HSE06 predicts that Ti-site Al neighboring O-site N in anatase TiO2 (I4_1/amd) (charge +1, spin 1/2, about Cs symmetry, nucleus: O with 3 Ti at 1.92 to 1.99 Å, 3.68 Å from the atom with the most spin, mean of 2 alike) has an isotropic hyperfine parameter a for ¹⁷O of -2.11 MHz, an electron–nuclear dipolar coupling constant T for ¹⁷O (A∥ = A_iso + 2T) of -1.06 MHz, an electric quadrupole interaction constant eQV_zz/h of O-17 of -1.21 MHz, an EFG asymmetry (Vxx − Vyy)/Vzz of 0.78, a site spin magnetisation (Voronoi-cell integration) of 0.006 electrons and a PAW-sphere p spin population of the atom of 0.004 electrons.

HSE06 predicts that Sc on Zr's site next to Ta on Zr's site in monoclinic ZrO2 (P21/c) (charge +1, spin 1/2, about C1 symmetry, nucleus: O with 1 Sc at 2.06 Å and 2 Zr at 2.07 to 2.12 Å, 2.84 Å from the atom with the most spin) has an isotropic hyperfine parameter a for ¹⁷O of -6.77 MHz, an electron–nuclear dipolar coupling constant T for ¹⁷O (A∥ = A_iso + 2T) of -6.84 MHz, an electric quadrupole interaction constant eQV_zz/h of O-17 of 0.87 MHz, an EFG asymmetry (Vxx − Vyy)/Vzz of 0.89, a site spin magnetisation (Voronoi-cell integration) of 0.039 electrons and a spin-up minus spin-down s occupation in the atom's PAW sphere of 0.001 electrons.

DD-PBE0 on HSE06 geometries gives Si on Hf's site next to Ti on Hf's site in monoclinic HfO2 (P21/c) (charge +1, spin 1/2, about C1 symmetry, nucleus: O with 3 Hf at 2.06 to 2.16 Å, 2.57 Å from the atom with the most spin) (remark: a lower, rearranged state exists) an isotropic hyperfine parameter a for ¹⁷O of -4.51 MHz, an electron–nuclear dipolar coupling constant T for ¹⁷O (A∥ = A_iso + 2T) of -2.23 MHz, an electric quadrupole interaction constant eQV_zz/h of O-17 of -1.05 MHz and a site spin magnetisation (Voronoi-cell integration) of 0.011 electrons.

HSE06 gives O-site Cl neighboring Al-site Y in corundum (Al2O3) (charge 0, spin 1/2, about C1 symmetry, nucleus: O with 3 Al at 1.80 to 1.91 Å and 1 Y at 2.16 Å, 2.16 Å from the atom with the most spin) (remark: this charge is never the stable one) an isotropic hyperfine parameter a for ¹⁷O of -0.94 MHz, an electron–nuclear dipolar coupling constant T for ¹⁷O (A∥ = A_iso + 2T) of -4.44 MHz, a site spin magnetisation (Voronoi-cell integration) of 0.054 electrons and a PAW-sphere p spin population of the atom of 0.012 electrons.

DD-PBE0 on HSE06 geometries gives Ga-site Fe neighboring Ga-site Zn in β-Ga2O3 (C2/m) (charge -1, spin 5/2, on the Ga site with 4 O at a mean 1.84 Å and the Ga site with 6 O at a mean 2.00 Å, about C1 symmetry, nucleus: O with 2 Ga at 1.84 to 1.94 Å and 1 Fe at 1.97 Å, 1.97 Å from the atom with the most spin) an isotropic hyperfine parameter a for ¹⁷O of -12.9 MHz, an electron–nuclear dipolar coupling constant T for ¹⁷O (A∥ = A_iso + 2T) of -2.51 MHz, an electric quadrupole interaction constant eQV_zz/h of O-17 of 4.35 MHz and a site spin magnetisation (Voronoi-cell integration) of 0.127 electrons.

DD-PBE0 on HSE06 geometries gives O-site N neighboring Mg-site Na in rock-salt MgO (charge -1, spin 1/2, about C4v symmetry, nucleus: O with 6 Mg at 2.09 to 2.14 Å, 2.94 Å from the atom with the most spin, mean of 4 alike) an isotropic hyperfine parameter a for ¹⁷O of -5.07 MHz, an electron–nuclear dipolar coupling constant T for ¹⁷O (A∥ = A_iso + 2T) of -2.85 MHz, an electric quadrupole interaction constant eQV_zz/h of O-17 of -0.15 MHz and a site spin magnetisation (Voronoi-cell integration) of 0.014 electrons.

r²SCAN on HSE06 geometries predicts that Ti-site Zn in tetragonal TiSrO3 (I4/mcm) (charge -1, spin 1/2, about C1 symmetry, nucleus: O with 1 Ti at 1.96 Å, 1 Zn at 2.15 Å and 3 Sr at 2.51 to 3.01 Å, with the most spin) (remark: this charge is never the stable one; some of the distortion may be the host's own; in a test radical the isotropic part was over 25% off the all-electron value) has an isotropic hyperfine parameter a for ¹⁷O of -60.1 MHz and an electron–nuclear dipolar coupling constant T for ¹⁷O (A∥ = A_iso + 2T) of -72.4 MHz.

HSE06 predicts that Hf on Si's site next to interstitial Li in α-quartz SiO2 (P3221) (charge 0, spin 1/2, about C2 symmetry, nucleus: O with 1 Si at 1.60 Å and 1 Hf at 1.94 Å, 1.94 Å from the atom with the most spin, mean of 2 alike) (remark: this charge is never the stable one) has an isotropic hyperfine parameter a for ¹⁷O of -6.01 MHz, an electron–nuclear dipolar coupling constant T for ¹⁷O (A∥ = A_iso + 2T) of -1.09 MHz, an electric quadrupole interaction constant eQV_zz/h of O-17 of -2.66 MHz, an EFG asymmetry (Vxx − Vyy)/Vzz of 0.04, a site spin magnetisation (Voronoi-cell integration) of 0.041 electrons and a spin-up minus spin-down s occupation in the atom's PAW sphere of 0.001 electrons.

PBEsol on HSE06 geometries gives Hf-site Pt in ordered Hf0.5Zr0.5O2 (Pc) (polar orthorhombic phase, Hf and Zr in alternate (001) planes, charge +1, spin 1/2, about C1 symmetry, nucleus: O with 2 Hf at 2.01 to 2.18 Å and 1 Zr at 2.16 Å, 2.76 Å from the atom with the most spin) an isotropic hyperfine parameter a for ¹⁷O of -1.95 MHz, an electron–nuclear dipolar coupling constant T for ¹⁷O (A∥ = A_iso + 2T) of -3.36 MHz, an electric quadrupole interaction constant eQV_zz/h of O-17 of 1.29 MHz and a site spin magnetisation (Voronoi-cell integration) of 0.020 electrons.

PBEsol on HSE06 geometries gives Sb on Hf's site in HfSiO4 (I41/amd) (charge 0, spin 1/2, about D2d symmetry, nucleus: O with 1 Si at 1.63 Å, 1 Sb at 2.15 Å and 1 Hf at 2.23 Å, 2.15 Å from the atom with the most spin, mean of 4 alike) (remark: this charge is never the stable one) an isotropic hyperfine parameter a for ¹⁷O of -75.1 MHz, an electron–nuclear dipolar coupling constant T for ¹⁷O (A∥ = A_iso + 2T) of -13.1 MHz and a site spin magnetisation (Voronoi-cell integration) of 0.085 electrons.

r²SCAN on HSE06 geometries predicts that Zn-site Cu neighboring Zn-site Mg in wurtzite ZnO (charge 0, spin 1/2, about C1 symmetry, nucleus: O with 1 Mg at 1.95 Å, 1 Cu at 1.97 Å and 2 Zn at 1.97 to 1.98 Å, 1.97 Å from the atom with the most spin) (remark: in a test radical the isotropic part was over 25% off the all-electron value) has an isotropic hyperfine parameter a for ¹⁷O of -13.7 MHz and an electron–nuclear dipolar coupling constant T for ¹⁷O (A∥ = A_iso + 2T) of -9.32 MHz.

DD-PBE0 on HSE06 geometries predicts that Mo on In's site next to interstitial F in bixbyite In2O3 (Ia-3) (charge +1, spin 1/2, on the In site with 6 O at a mean 2.19 Å, about C1 symmetry, nucleus: O with 1 Mo at 1.94 Å and 3 In at 2.27 to 2.31 Å, 1.94 Å from the atom with the most spin) has an isotropic hyperfine parameter a for ¹⁷O of -1.09 MHz, an electron–nuclear dipolar coupling constant T for ¹⁷O (A∥ = A_iso + 2T) of -7.70 MHz, an electric quadrupole interaction constant eQV_zz/h of O-17 of 2.84 MHz and a site spin magnetisation (Voronoi-cell integration) of 0.046 electrons.